monoclinic Ag2Sb2MnSe6 (C2/m) / MACE-MPA-0 (machine-learned potential) / volume: 24.6 Å³ per atom
Pt2Ga5 (R-3m) / GGA-PBEsol / volume: 17.6 Å³ per atom
rhombohedral In6GaAs6Sb (R3m) / PET-OMat-S (machine-learned potential) / volume: 29.8 Å³ per atom
hexagonal RbKNaP (P6_3mc) / rSCAN / volume: 32.2 Å³ per atom